Calculated properties

crystal; symmetry; system; theory; result
VTa2TiC4; R3m, no. 160; -; PET-OMAD-S (machine-learned potential); K_0 285 GPa
Al5FeHf; P4/mmm, no. 123; at a pressure of 2.5 GPa; r²SCAN; cell volume per atom 15.5 Å³ per atom